DFT (PBEsol) gives PbZrO₃ (space group Pm3̄m, no. 221) (external pressure of 6 GPa) a lattice parameter a of 4.098 angstrom, a density of 8.360 g/cm3 and a mean nearest-neighbour (NN) spacing of 2.219 angstrom. In the lab, PbZrO3 (cubic perovskite, Pm-3m) at ambient pressure shows a density of 7.9826 g/cm³ (520 K, X-ray density from lattice constant). In the lab, PbZrO3 (cubic perovskite, paraelectric, Pm-3m) at ambient pressure shows a = 4.16 Å (523 K).